Formula, Symmetry, Case, Functional, Remark, Formation energy E_f [eV]
corundum-type Rh2O3, -, "Va_O[0], Rh-rich limit, 40-atom supercell", r2SCAN, doubtful: it includes the strain energy of another functional's geometry, 1.83
Ga2PAs, "Pm, monoclinic", "Cu_i[0], 24-atom supercell, elemental reference states", LDA, doubtful: it includes the strain energy of another functional's geometry, 1.77
Ge2SiC, "P-4m2, tetragonal", "C_Si[0], 32-atom supercell, elemental reference states", PET-MAD-S 1.6 (machine-learned potential), -, 0.76
PtSSe, "P21/m, monoclinic", "Va_Se[0], 24-atom supercell, elemental reference states", PET-OMAD-S (machine-learned potential), doubtful: it includes the strain energy of another functional's geometry, 2.11
InAl2P3, "Pmm2, orthorhombic", "Va_P[0] (site 4 of 4), 24-atom supercell, elemental reference states", r2SCAN, -, 4.87
PtPdGe2, Pmn21, "neutral Pt vacancy, 32-atom cell, from the pure elements", r2SCAN, doubtful: it includes the strain energy of another functional's geometry, 1.80
Ge5Si3, P3m1, "neutral Li interstitial, 32-atom cell, Ge-rich", PBE, -, 0.20
NbWS3Se, "P3m1, trigonal", "Se_W[0], 24-atom supercell, elemental reference states", PBE+D3(BJ), -, 4.97
Sn2S3Se, -, "neutral Se vacancy in a sheet, 36-atom cell, from the pure elements", PET-OMAD-S (machine-learned potential), -, 1.44
Ge3Si7, "P1, triclinic", "Va_Si[0] (site 1 of 7), Ge-rich limit, 30-atom supercell", PET-OMat-S (machine-learned potential), -, 3.24
stannite Cu2CdSnTe4, -, "Va_Cu[0], 32-atom supercell, elemental reference states", r2SCAN, -, 0.43
KCuNb2O6, "R32, rhombohedral", "Va_Cu[0], 40-atom supercell, elemental reference states", PBE, -, -0.77
Mg4Ta2Se9, P-3c1, "neutral Mg vacancy (site 1 of 2), 30-atom cell, from the pure elements", PBEsol, doubtful, 3.57
Hf3Nb5N8, "Pmm2, orthorhombic", "Va_Nb[0] (site 3 of 4), 32-atom supercell, elemental reference states", r2SCAN, doubtful: it includes the strain energy of another functional's geometry, 1.63
Nb2W2S5Se3, "P3m1, trigonal", "S_W[0] (next to 3 S and 3 Se), 36-atom supercell, elemental reference states", LDA, doubtful: it includes the strain energy of another functional's geometry, 5.13
TiSSe, P3m1, "neutral Se vacancy, 27-atom cell, from the pure elements", LDA, -, 2.10
ThCr2Si2-type KNi2Se2, -, "Va_Ni[0], 25-atom supercell, elemental reference states", PBE, -, 0.22
SrPbTi2O6, "Pmm2, orthorhombic", "O_i[0], 30-atom supercell, elemental reference states", PBEsol, doubtful: it includes the strain energy of another functional's geometry, 0.89
NbP, "I41md, tetragonal", "Va_P[0], Nb-rich limit, 36-atom supercell", PBEsol, doubtful: it includes the strain energy of another functional's geometry, 2.20
KZnP, "P63/mmc, hexagonal", "Va_Zn[0], -1% biaxial (0001) strain, 24-atom supercell, elemental reference states", r2SCAN, doubtful: it includes the strain energy of another functional's geometry, 2.50
TaNb3AsP3, "Cm, monoclinic", "Va_P[0] (site 3 of 3), 24-atom supercell, elemental reference states", r2SCAN, -, 4.53
CdInGaO4, "Imma, orthorhombic", "Cd_In[0], 28-atom supercell, elemental reference states", PBEsol, doubtful: it includes the strain energy of another functional's geometry, 2.69
Al4PAs3, "Pmm2, orthorhombic", "Va_Al[0] (next to 4 As), -2.4% biaxial (001) strain, 32-atom supercell, elemental reference states", PBEsol, -, 3.68
Ni3Al5, "C2/m, monoclinic", "Va_Al[0] (next to 6 Al and 6 Ni), Al-rich limit, 32-atom supercell", PBEsol, -, 0.83